Simulation summary

monoclinic WVZr4N6 (C2/m) by DFT (r2SCAN) (remark: not the ground state; doubtful: the cell and its end members may not have kept one structure) -> excess enthalpy over a mechanical mixture of Immm Zr2VN3 and Immm Zr2WN3 -21.75 meV/atom